First-principles data

When ZrPtSe2Te2 (P3m1) (+0.75% uniaxial strain along [11-20]) is calculated with r2SCAN+D3(BJ), the mean atomic volume is 25.8 Å3/atom.

When AuPd4In (P3m1) (constrained to the AuAg4In lattice) is calculated with DFT-r2SCAN (remark: doubtful), the mean density of states in a window of roughly ±0.2 eV centred on EF is 1.033 states/eV per atom.

When MoNi (Pmma) (+2.25% [001]/[100] shear strain) is calculated with DFT (LDA), the mean density of states in a window of roughly ±0.2 eV centred on EF is 0.900 states/eV per atom and the mean Fermi speed is 3.241 10⁵ m/s.

We ran HSE12s on MgCdZnS3 (R3m) (-2% uniaxial deformation along [11-20]) and found that its theoretical smallest valence-to-conduction band gap at the same k-point is 2.910 eV.